Computed values

We ran HSE on the Y-F pair (Y_Hf–F_O) in HfO₂ (Pca2₁) (q = -1, S = 1/2, 3-fold coordinated O site with a mean Hf–O distance of 2.10 Å, approximate C1 symmetry) (remark: this charge is never the stable one; the electron may be partly the host's own) and found that its integrated spin density summed over all F sites is 0.01 electrons, its integrated spin density summed over all Hf sites is 0.63 electrons, its integrated spin density summed over all O sites is 0.36 electrons and its integrated spin density summed over all Y sites is 0.00 electrons.
We ran HSE06-D3(BJ)//r2SCAN+rVV10 on the reaction (O)2Ta(NMe2)3* + H2O → (O)2Ta(NMe2)2(OH)* + HNMe2 (co-reactant's ligand exchange; following O-H* + Ta(NMe2)5 → O-Ta(NMe2)4* + HNMe2 and then O-H* + O-Ta(NMe2)4* → (O)2Ta(NMe2)3* + HNMe2; the grafted Ta is bonded to two O of the surface) on amorphous SiO₂ with a surface OH density of 4.1 nm⁻² (calculated in a cell of 1.45 square nanometers) (remark: r2SCAN+rVV10 missed its lab check on barriers; a higher saddle may lie on the way; one patch of a glass that a learned potential made) and found that its ΔE‡ relative to the adsorbed reactants is 0.63 eV, its saddle-point energy relative to the reactant asymptote is -0.13 eV, its reverse activation energy relative to the adsorbed products is 1.14 eV and its maximum rise in energy from any state to a later one on the full reaction and desorption profile is 0.96 eV.